Computed values

HSE gives CuSbSnS4 in Imma a DOS near EF (about ±0.4 eV) of 0.140 states/eV per atom.